First-principles data

formula  system  method  remark  result
Si0.5Ge0.5(100)-(2×1), with one H on each dimer atom  etch step (*GeH)(*Si)2Si(OH) + H2O(g) → (*GeH)(*Si)Si(OH)2 + *SiH (H2O breaking the Si-Si back bond), at the Si that starts bonded to O at 1.66, Si at 2.35, Si at 2.36 and Ge at 2.47 Å, whose 2.36 Å bond breaks, 1.22 nm² cell  RPBE//r²SCAN+rVV10  r2SCAN+rVV10 missed its lab check on barriers; one random arrangement of the alloy  forward barrier from the adsorbed state 1.68 eV; saddle-point energy relative to the separated-reactant asymptote 1.54 eV; E_a (reverse) 1.47 eV
unpassivated Re(0001) surface  reaction N2H4 → NHNH2* + H* (dissociative adsorption), cell cross-section 1.05 nm² parallel to the surface  r²SCAN+rVV10  this method missed its lab check on barriers  E_a (relative to the adsorbed state) 0.85 eV; ΔE_TS with reactants at infinite separation as reference -0.89 eV; energy barrier of the reverse step 2.05 eV
OH-terminated α-cristobalite SiO2(101) (4.9 single silanols/nm²)  etch step (*NH)3SiF + HF(g) + HF(g) → (*NH)2SiF2 + *NH2 + HF(g) (HF breaking the Si-N back bond, with a second HF as the proton's relay; NH in place of three of the site's O neighbours), simulation cell with a 1.63 nm² cross-section parallel to the surface  r²SCAN+rVV10  this method missed its lab check on barriers; a higher saddle may lie on the way; the saddle covers only a later part of the step  activation energy E_a, referenced to the adsorbed state 0.44 eV; saddle-point energy relative to the separated reactants -0.77 eV
H-Ge(111) surface with each top Ge atom singly terminated  etch step (*Ge)GeBr3 + HF(g) + H2O(g) → *GeH + GeBr3F(g) + H2O(g) (HF breaking the last Ge-Ge back bond, with H2O as the proton's relay), computational cell spanning 1.25 nm² in the surface plane  HSE06-D3(BJ)//r²SCAN+rVV10  r2SCAN+rVV10 missed its lab check on barriers; a lower path may exist  forward barrier from the adsorbed state 2.87 eV; saddle-point energy relative to the separated-reactant asymptote 2.09 eV; energy barrier for the back reaction from the adsorbed product complex 1.80 eV
hydroxylated monoclinic-phase HfO2(-111) at 2.3 terminal plus 2.3 bridging OH per nm²  reaction O-H* + Si2H6 → O-SiH3* + SiH4 (first ligand exchange), calculated in a cell of 1.31 square nanometers  RPBE//r²SCAN+rVV10  r2SCAN+rVV10 missed its lab check on barriers  activation barrier, largest rise from a minimum to a saddle 0.90 eV; saddle-point energy relative to the reactant asymptote 1.17 eV; reverse activation energy (largest rise from a minimum to a saddle point) 1.63 eV; effective barrier with desorption included (largest climb from any state to a later one along the reaction path) 1.17 eV
GaN(0001)-(2×2)-Ga_ad, clean surface  reaction SiH2Cl2(g) → SiH2Cl* + Cl* (dissociative adsorption; SiH2Cl goes to the Ga adatom and Cl to the Ga rest atom) at an adatom and the nearest rest atom (bare Ga and bare Ga), cell cross-section 1.05 nm² parallel to the surface  rev-vdW-DF2//r²SCAN+rVV10  r2SCAN+rVV10 missed its lab check on barriers  E_a (relative to the adsorbed state) 0.09 eV; ΔE_TS with reactants at infinite separation as reference -0.43 eV; overall reaction barrier, maximum energy rise from any state to a subsequent state 0.09 eV
β-Si3N4(0001) with 6.0 NH2 and 6.0 NH per nm²  reaction Si-N-H* + AlMe3 → Si-N-AlMe2* + CH4 (next cycle's ligand exchange; following N-H* + SiCl4 → N-SiCl3* + HCl and then N-SiCl3* + NH3 → N-SiCl2(NH2)* + HCl and then N-SiCl2(NH2)* + NH3 → N-SiCl(NH2)2* + HCl and then N-SiCl(NH2)2* + NH3 → N-Si(NH2)3* + HCl; the grafted Si is bonded to one NH of the surface), 1.50 nm² cell  r²SCAN+rVV10  this method missed its lab check on barriers  forward barrier from the adsorbed state 1.19 eV; saddle-point energy relative to the reactant asymptote -0.41 eV; back-reaction barrier from the surface-bound products 1.75 eV
LiF(100)  ligand transfer F* + TiBr4 → Br* + TiFBr3, which hands Br to a top Li atom (originally bonded to 5 F), 1.18 nm² cell  rev-vdW-DF2//r²SCAN+rVV10  r2SCAN+rVV10 missed its lab check on barriers; a lower path may exist; the products lie above the transition state; the saddle covers only part of the step  activation barrier from the start of the path 0.17 eV; saddle-point energy relative to the separated reactants -0.17 eV; overall activation energy with desorption included, taken as the largest climb from any state to a later one 0.57 eV
NH2/H-terminated Si(100)-(2×1) (one of each per dimer, all NH2 on one side of the row)  etch step (*Si)2(*SiH)Si(NH2) + HBr(g) → (*Si)2(*SiH)SiBr + NH3(g) (HBr replacing NH2), computational cell spanning 1.18 nm² in the surface plane  RPBE//r²SCAN+rVV10  r2SCAN+rVV10 missed its lab check on barriers; a higher saddle may lie on the way; a lower path may exist; the saddle covers only a later part of the step  forward barrier from the adsorbed state 0.53 eV; saddle-point energy relative to the separated-reactant asymptote 0.04 eV
bare amorphous Al2O3  etch step *AlCl + HCl(g) → *AlCl-Cl + H (on 1 Cl) (HCl splitting its H-Cl bond; once the site has reacted with 1 HCl), at a site with one Al that starts bonded to O at 1.71, O at 1.79, O at 1.82 and Cl at 2.11 Å, 1.11 nm² cell  r²SCAN+rVV10  not checked against measurements; a lower path may exist; one patch of a glass that a learned potential made  forward barrier from the adsorbed state 0.87 eV; saddle-point energy relative to the separated-reactant asymptote 0.30 eV
H12Si108 model of a-Si:H with 10% H  reaction Si-H + H2S → Si-SH + H2 of one molecule with one Si-H bond, typical bond of 1.49 Å, target Si with 2 H and 2 Si neighbours, departing H with 1 Si neighbours  rev-vdW-DF2 on r²SCAN+rVV10 geometries  barely checked against measurements; a learned potential made the glass; probably about 0.2 eV too low, to judge by coupled cluster on molecules  E_TS − E(lowest state of the molecule beside the bond) 1.38 eV
clean Ge(001)-(2×1) surface  reaction SiHCl3(g) → SiCl3* + H* (dissociative adsorption; SiCl3 goes to the Sn atom and H to the Ge atom) at neighbouring atoms of two dimers in one row (bare Ge and bare Sn), cell cross-section 2.56 nm² parallel to the surface  HSE06-D3(BJ)//r²SCAN+rVV10  r2SCAN+rVV10 missed its lab check on barriers  E_a (relative to the adsorbed state) 0.74 eV; ΔE_TS with reactants at infinite separation as reference 0.15 eV; energy barrier of the reverse step 1.39 eV; overall reaction barrier, maximum energy rise from any state to a subsequent state 0.74 eV
hydroxylated rutile SnO2(110), with 4.7 terminal OH and 4.7 bridging OH per nm²  reaction O-H* + SnMe(NMe2)3 → O-Sn(NMe2)3* + CH4 (first ligand exchange), 1.29 nm² cell  RPBE//r²SCAN+rVV10  r2SCAN+rVV10 missed its lab check on barriers; a barrierless path may exist; a lower path may exist; charge probably enters the slab's conduction band, so it's sensitive to the k-mesh and method; sensitive to the slab's thickness  E_a (relative to the adsorbed state) 2.02 eV; overall reaction barrier, maximum energy rise from any state to a subsequent state, including product desorption 2.47 eV